With binary-encounter-Bethe (BEB) theory on Hartree-Fock orbitals with an ωB97M-V threshold, we obtain for gaseous ScCl3 (name: scandium trichloride) (remark: not checked against measurements; Hartree-Fock's electronic state may differ from DFT's) an electron collisional ionisation rate coefficient in a Maxwellian plasma with kT_e = 2 eV of 1.7e-16 m³/s, an electron collisional ionisation rate coefficient in a Maxwellian plasma with kT_e = 3 eV of 1.9e-15 m³/s, an electron collisional ionisation rate coefficient in a Maxwellian plasma with kT_e = 5 eV of 1.5e-14 m³/s and an electron collisional ionisation rate coefficient in a Maxwellian plasma with kT_e = 10 eV of 8.4e-14 m³/s.

Calculations on gaseous HfCl(OMe)3 (name: chlorotrimethoxohafnium) with binary-encounter-Bethe (BEB) theory on Hartree-Fock orbitals with an ωB97M-V threshold (remark: not checked against measurements; Hartree-Fock's electronic state may differ from DFT's) yield an electron collisional ionisation rate coefficient in a Maxwellian plasma with kT_e = 2 eV of 3.4e-16 m³/s, an electron collisional ionisation rate coefficient in a Maxwellian plasma with kT_e = 3 eV of 3.1e-15 m³/s, an electron collisional ionisation rate coefficient in a Maxwellian plasma with kT_e = 5 eV of 2.2e-14 m³/s and an electron collisional ionisation rate coefficient in a Maxwellian plasma with kT_e = 10 eV of 1.2e-13 m³/s.